Simulation summary

Crystal, Case, Functional, Remark, Isotropic ¹⁴N hfcc [MHz], ¹⁴N dipolar HFCC A_dip (A∥ = A_iso + 2A_dip) [MHz]
aluminium nitride, "Ge-Zn pair (Ge_Al–Zn_Al), charge +1, spin 1/2, about C1 symmetry, nucleus: N with 3 Al at 1.85 to 1.89 Å and 1 Zn at 1.95 Å, 3.29 Å from the atom with the most spin", r²SCAN on HSE06 geometries, in a test radical the isotropic part was over 25% off the all-electron value, 4.14, 3.97